With r2SCAN meta-GGA, we obtain for cubic Ca₃ZnO₄ (space group No. 217) a shear modulus μ of 67 GPa and an E of 171 GPa.
With r2SCAN meta-GGA, we obtain for TiPt6Sn (space group R-3m) a shear modulus μ of 81 GPa and an E of 219 GPa.
With r2SCAN meta-GGA, we obtain for tetragonal RbNi₁₄Cu₇Zn₅Te₂ (space group No. 99) a shear modulus μ of 44 GPa and an E of 116 GPa.
With r2SCAN meta-GGA, we obtain for rhombohedral Hf₂Zr₃Ge₅ (space group No. 166) a shear modulus μ of 53 GPa and an E of 137 GPa.